DFT results

Task: estimate the r²SCAN+rVV10 result for the etch step *Zn + *OH + HF(g) + HF(g) → *Zn-F + HF(g) + H2O(g) (HF turning OH into H2O, with a second HF as the proton's relay) on hydroxylated wurtzite ZnO(10-10), with 3.0 terminal OH, 3.0 bridging OH and 3.0 H2O per nm² (periodic slab with a lateral area of 1.34 nm²).
Answer: length of the new Zn-F bond in the product 1.92 Å